Computed values

Within RPBE//rev-vdW-DF2, H2* → 2 H* on CH2CHCH2-precovered Ir(111) (1.9 CH2CHCH2/nm²) (1.03 nm² cell) (remark: the saddle is mainly another motion than the bond's breaking) is found to have a reaction barrier measured from the adsorbed reactant of 0.28 eV, an Ea of the reverse step, with the products adsorbed apart as the reference of 0.92 eV and a saddle-point energy with respect to the gaseous reactant of 0.30 eV.

The reaction C2H5* + H* → C2H6(g) (recombinative desorption) at two bonded surface atoms (Ga-C2H5 and N-H) on otherwise bare GaN(11-20) (1.14 nm² cell) was studied in transition-state theory on RPBE//r²SCAN+rVV10 (remark: r2SCAN+rVV10 missed its lab check on barriers), where its log10 of k in 1/s for the activated step at a temperature of 700 °C equals 3.7, its log10 of k in 1/s for the activated step at a temperature of 900 °C equals 5.4 and its log10 of k in 1/s for the activated step at a temperature of 1100 °C equals 6.5.

Cleavage along the (110) plane of PbS (space group Fm-3m, No. 225) (with a stepped cut in a cell of 5.98 × 8.45 Å) was studied in HSE06 on r²SCAN geometries (remark: not checked against measurements; may depend on the slab's thickness), where its work of cleavage into two relaxed surfaces with the energetically most favourable structure found at the r2SCAN level equals 0.504 J/m2.

Within PBE0-D3(BJ)//ωB97X-D3(BJ), the gas-phase dissociative electron attachment e⁻ + CrOCl3 → CrCl3⁻ + O (remark: not checked against measurements) is found to have a thermochemical threshold Eth(0 K) of 0.06 eV.

Within r²SCAN+rVV10, free-standing α-Ga2O3 in the corundum structure (R-3c, (11-20) slab, thickness = 4 cation layers) (indexed on a 5.0 × 5.0 × 13.4 Å cell, bare) (remark: this method missed its lab check; it may have no barrier to the lower form; only metastable) is found to have a (d_1,2 − d_bulk)/d_bulk for cation planes numbered from the face with higher E_vac of -0.5 %, a (d_2,3 − d_bulk)/d_bulk for cation planes numbered from the face with higher E_vac of 0.5 % and a (d_3,4 − d_bulk)/d_bulk for cation planes numbered from the face with higher E_vac of 3.3 %.

Within transition-state theory on HSE06-D3(BJ)//r²SCAN+rVV10, dicarbonyl(cyclopentadienyl)(ethyl)ruthenium adsorbed on amorphous TiO2 with 4.1 OH/nm² (1.46 nm² cell, gas at 10 Pa) (remark: not checked against measurements; one patch of a glass that a learned potential made) is found to have a base-10 logarithm of the equilibrium fractional coverage of the intact adsorbate at 250 °C, without reactions of -3.6.

A Cl substitutional on O (Cl(O)) in t-ZrO2 was studied in DD-RSH-CAM, where its shortest Cl–Zr separation, defect charge +1 equals 2.43 Å, its off-center displacement of Cl (charge state +1) equals 0.06 Å, its shortest Cl–Zr separation, defect charge -1 equals 2.40 Å and its off-center displacement of Cl (charge state -1) equals 0.29 Å.

A Ga atom (bonded to 4 O; 3.03 Å from the defect) at an O vacancy (charge 0; the missing O was bonded to 1 In, 1 Ga and 1 Zn; nearest metals In at 1.7 Å, Ga at 1.7 Å, Zn at 2.4 Å, Ga at 3.0 Å and Zn at 3.7 Å) in underdense amorphous InGaZnO4 of density 4.75 g/cm³ was studied in r2SCAN (remark: not checked against measurements; a learned potential made the glass; with the core hole its sign may differ), where its Ga 1s BE shift (initial state only) vs. mean Ga BE of the defect-free film equals 0.11 eV and its Ga 1s binding energy shift in the initial-state approximation, relative to the same atom without the defect equals -0.05 eV.

A C atom (in C2F3O; bonded to O and C, and to Co of the surface) of reacted CF3COOH (split into OH (on Co and Si) and C2F3O (on Co and Si)) on (111)-oriented CoSi2 with a bare surface ending in the atomic planes Si, Co, Si (coverage 0.91 per nm²) was studied in r²SCAN+rVV10 (remark: other products may be lower), where its internuclear distance of the carbon-oxygen bond equals 1.31 Å, its length of the C–C bond equals 1.54 Å, its C–Co bond length to the surface equals 1.83 Å and its height above the topmost non-hydrogen atom of the adsorbate-free surface equals 1.3 Å.

gaseous Rh(Me-amd)2 (name: bis(N,N'-dimethylacetamidinato)rhodium) was studied in binary-encounter-Bethe (BEB) theory on Hartree-Fock orbitals with an ωB97M-V threshold (remark: not checked against measurements; Hartree-Fock's electronic state may differ from DFT's), where its electron-impact TICS at 50 eV equals 32.0 Å², its electron-impact TICS at 70 eV equals 34.2 Å², its electron-impact TICS at 100 eV equals 33.7 Å², its electron-impact TICS at 200 eV equals 27.2 Å², its electron-impact TICS at 500 eV equals 16.2 Å² and its electron-impact TICS at 1000 eV equals 9.86 Å².

Within ωB97X-D3(BJ), gaseous SiF(NMe2)⁺ (doublet, cation of: (dimethylamido)fluorosilicon) is found to have an internuclear separation R(Si–F) of 1.560 Å, an internuclear separation R(Si–N) of 1.635 Å and a bond angle ∠(F–Si–N) of 120 °.

the gas-phase dissociation PhEt → Ph + C2H5 (parent molecule: ethylbenzene) was studied in ωB97M-V//ωB97X-D3(BJ) (remark: not checked against measurements), where its ΔE_diss(0 K) equals 4.35 eV.

Within rev-vdW-DF2, an ordered monolayer of the amine C12H27N (R-NH2 → RNH2*, R = dodecyl) on adsorbate-free Co(0001) surface (5.44 molecules per nm², 2 per cell) (remark: not checked against measurements; uncertain by about 0.2 μB) is found to have an adsorption-induced change in the spin magnetic moment of the ferromagnetic slab of -0.2 μB per molecule.

The reaction Si-O + NH3 → Si-NH2 + H-O of one molecule with one Si-O bond in PSG with a cation fraction P/(P + Si) of 1/9 (model Si32P4O74) (at one 1.63 Å bond picked for a low transition state and for a low product, with the attacked Si bonded to 4 O, and the leaving O to 1 P and 1 Si at an angle of 155° to the bond) was studied in r²SCAN+rVV10 (remark: this method missed its lab check on reaction energies; the glass is a bond-switching model), where its overall reaction energy from the free gas molecule and guest-free glass to the product (negative if downhill) equals -0.31 eV.

Within HISS, a Ga vacancy with added H near the interface of amorphous SiO2 on amorphous InGaZnO4 (model 2) (2.4 Å into the amorphous InGaZnO4 from interface 1) (remark: one site in one model; includes a wider rearrangement of the stack; the defect moves or rebonds away from this site; not checked against measurements) is found to have a H binding energy at fixed charge state q = +1 (free-atom reference, positive = bound) of 3.87 eV.

An O atom (bonded to 3 Al at 1.79 to 1.85 Å; 4.1 Å into the amorphous Al2O3 from the interface) in a stack of Al2O3 on In0.5Ga0.5As(001) with As termination was studied in PBEsol ΔSCF on HSE06 geometries (remark: atoms' shifts narrowly missed their lab check; one small model of the interface; the alloy is an ordered stand-in), where its O 1s core-electron binding energy shift (ΔCEBE), with the a-Al2O3 interior average set to zero equals 0.18 eV, its initial-state contribution to the O 1s core-level shift relative to the mean line inside the amorphous Al2O3 equals 0.14 eV and its core-hole screening contribution to the O 1s shift with respect to the average line in the interior of the amorphous Al2O3 equals 0.04 eV.

Within r²SCAN+rVV10, a free-standing wurtzite (P6_3mc) AlN(11-20) slab with 3 cation layers (bare) (remark: not checked against measurements) is found to have an effective coordination number in cation layer 1 from the surface, averaged over both faces of 3.0 and an effective coordination number in cation layer 2 from the surface, averaged over both faces of 4.0.

Within PBE0-D3(BJ)//ωB97X-D3(BJ), the removal of one bromine atom from an isolated ZnHBr molecule to leave ZnH (remark: not checked against measurements) is found to have a ΔE_diss(0 K) of 4.02 eV.

Within B2GP-PLYP-D3(BJ)//ωB97X-D3(BJ), the gas-phase dissociative ionization e⁻ + InH(NMe3) → InH⁺ + NMe3 + 2 e⁻ (remark: not checked against measurements) is found to have a thermochemical threshold Eth(0 K) of 8.55 eV.

Within LAK on r²SCAN geometries, an In atom (bonded to 5 O at 2.05 to 2.20 Å) in amorphous In-Ga-Zn-O (In:Ga:Zn = 5:1:3) (defect-free, quenched sample 3) (remark: such values missed their lab check, which had only other elements; a learned potential made the glass) is found to have a ¹¹⁵In quadrupolar coupling constant C_Q of -116 MHz.

Within LDA, polar orthorhombic HfO2 (space group 29) with a cation-site Ce fraction of 6.25% ((111) film at +2% biaxial strain, one quasi-random Hf30Ce2O64 cell, uniform polarization reversal through the tetragonal structure) (remark: the same calculation in r2SCAN+rVV10 missed its lab check; real films switch at far lower fields) is found to have an ideal coercive field from the steepest point of the switching energy profile, forward of 12.5 MV/cm and an intrinsic switching field from the maximum slope of the energy path, backward of 12.2 MV/cm.

the CsCl-type RuAl(110) / 6 atomic planes of rock-salt TiN(001) / CsCl-type RuAl(110) junction (listed from the bottom up, matched at 7:10:7 surface cells, strained by up to 0.9%, each crystal's close-packed rows turned from the last one's by 9° then 9°) was studied in r2SCAN (remark: an idealized interface), where its interlayer separation d (TiN/upper RuAl) equals 2.42 Å, its smallest nitrogen-aluminum distance between the TiN and the upper RuAl equals 2.42 Å, its smallest nitrogen-ruthenium distance between the TiN and the upper RuAl equals 2.12 Å, its smallest titanium-aluminum distance between the TiN and the upper RuAl equals 2.79 Å and its smallest titanium-ruthenium distance between the TiN and the upper RuAl equals 2.25 Å.

Within r²SCAN ΔSCF on HSE06 geometries, an O atom (bonded to 2 Si at 1.64 to 1.71 Å with an angle of 134°; 2.8 Å from the defect's centre; 2.1 Å into the Si from the interface) at a regular Si-Si bond with added H (charge +1; 1.9 Å into the Si from the interface) in a stack of SiO2 on Si(001) (model 2) (remark: atoms' shifts narrowly missed their lab check; one small model of the interface; includes this model's interface dipole) is found to have an O 1s chemical shift from the average binding energy in the bulk-like region of the amorphous SiO2 in the absence of the defect of -0.75 eV.

gaseous MoCl4(OMe)⁻ (anion of: tetrachloro(methoxo)molybdenum) was studied in ωB97M-V//ωB97X-D3(BJ), where its lowest-energy spin multiplicity equals 3.

antipolar orthorhombic (Pbca) ZrO2 with Ga on 12.5% of the cation sites and F on 6.25% of the anion sites (stress-free, one quasi-random Zr28Ga4O60F4 cell) was studied in r²SCAN+rVV10, where its cell volume normalised by the number of cation sites equals 33.39 Å³.

Y on Ga's site at the antiphase boundary on (110) in GaP (space group F-43m) (after sliding sideways from the ideal structure, charge 0) was studied in PBEsol on rescaled r²SCAN geometries (VASP) (remark: not checked against measurements; the reference site may not be converged), where its segregation energy at the site closest to the fault plane (negative = bound) equals 0.468 eV and its minimum segregation energy among sites near the fault, negative if attractive equals -0.269 eV.

the reaction Ni(tmeda)Cl2* + Si* → Ni(tmeda)Cl* + SiCl* on Si-terminated NiSi2(111) (tmeda: tetramethylethylenediamine) was studied in rev-vdW-DF2 (remark: this method missed its lab check; further bonds break past the saddle), where its activation energy relative to the separately adsorbed reactants equals 0.72 eV.

A Hf atom (bonded to 5 O at 1.99 to 2.25 Å and 1 N at 2.25 Å; bonded to the added N; 0.6 Å into the amorphous HfO2 from the interface) at an O vacancy with added NH (charge 0; 1.0 Å into the amorphous In2O3 from the interface) in a stack of amorphous HfO2 on amorphous In2O3 was studied in r²SCAN ΔSCF on HSE06 geometries (remark: atoms' shifts narrowly missed their lab check; one small model of the interface; the frozen core made Hf's shifts 21% too large in test molecules), where its Hf 4f chemical shift from the average binding energy in the bulk-like region of the amorphous HfO2 in the absence of the defect equals -0.10 eV.

Hacac adsorbed on Cu(111) (Hacac: acetylacetone (enol)) was studied in detailed balance with unit sticking on rev-vdW-DF2 (remark: this method missed its lab check on binding energies), where its log10 k_des (s⁻¹) at 200 °C equals 10.8, its log10 k_des (s⁻¹) at 300 °C equals 11.7 and its log10 k_des (s⁻¹) at 400 °C equals 12.3.

Within LDA on r²SCAN+rVV10 geometries, a substrate-free HfO2 film with a thickness of 3 cation layers, cut parallel to the (111) plane of the polar Pca21 crystal (polar axis c, with 4 H2O taken up on each face and 1 × (H⁺ taken off on the positive face and H⁺ added on the negative face) per 45 Å² cell) (remark: not checked against measurements) is found to have a specific surface energy (mean of both faces, relative to the crystal and free H2O at 0 K) of -0.75 J/m2, a formation energy relative to monoclinic P21/c bulk and gas-phase H2O at 0 K of -303.4 meV per cation, an E(parent bulk) − E(monoclinic P21/c bulk) of 48.6 meV per cation and a reaction energy per cell of the bare film taking up H2O (negative when exothermic) of -13.130 eV.

Within PBEsol on r²SCAN geometries, an extra Ir atom in amorphous Pd80Si20 (relaxed from the largest voids, mean over sites) (remark: not checked against measurements; a learned potential made the glass) is found to have a solution energy with bulk iridium as the reference state of 1.05 eV.

Within binary-encounter-Bethe (BEB) theory on Hartree-Fock orbitals with an ωB97M-V threshold, gaseous CoCl2(AsH3) (name: (arsine)dichlorocobalt) (remark: not checked against measurements; Hartree-Fock's electronic state may differ from DFT's) is found to have an electron-impact TICS at 70 eV of 13.8 Å², an electron-impact TICS at 100 eV of 13.3 Å², an electron-impact TICS at 200 eV of 10.5 Å², an electron-impact TICS at 500 eV of 6.25 Å² and an electron-impact TICS at 1000 eV of 3.83 Å².